First-principles data

Crystal & Case & Method & Remark & Shortest Al_ads–Al_surf distance [Å] & Smallest bond length between O of the adsorbate and Al of the surface [Å] & Smallest bond length between N of the adsorbate and Al of the surface [Å] & Smallest bond length between I of the adsorbate and Al of the surface [Å] & Longest C–C bond in the adsorbed species [Å] & Intra-adsorbate Al–O bond length [Å] \\
\hline
Al(dmap)I2 adsorbed on Al-terminated NiAl(100) & dmap: 1-dimethylamino-2-propoxide & rev-vdW-DF2 & some starts fell apart, so it may be short-lived & 2.52 & 1.90 & 2.22 & 2.82 & 1.54 & 1.88 \\